Simulation summary

1. amorphous InGaZnO4, O atom (bonded to 1 In, 1 Ga and 1 Zn; 2.93 Å from the defect) at an O vacancy (charge +2; the missing O was bonded to 1 In, 2 Ga and 1 Zn; nearest metals Ga at 2.3 Å, In at 2.4 Å, Ga at 2.5 Å, Ga at 2.8 Å and Zn at 2.9 Å): r2SCAN meta-GGA (remark: not checked against measurements; a learned potential made the glass; without the cell's charged background, about 0.2 eV higher per unit of positive charge; with the core hole its sign may differ) initial-state O 1s core-level binding energy shift relative to the O average in the defect-free film -0.01 eV, ΔEB(O 1s, initial state) with respect to the same site in the defect-free cell 0.27 eV